Simulation summary

[RPBE] H diffusion along the Σ3 (112)[1-10] symmetric tilt grain boundary in fcc Ir (remark: the same calculation in r2SCAN missed its lab check): migration activation energy Em of the H interstitial along [11̄0] = 0.10 eV, migration activation energy Em of the H interstitial along [111̄] = 0.73 eV